Calculations on VRu3 [Pmm2] with HISS yield a calculated band gap of 0.00 eV.

With GGA-PBEsol, we obtain for Mg$_{3}$GeS$_{4}$ [I$\bar{4}$2m] (on the lattice of Mg3GeSe4) a calculated band gap of 1.64 eV.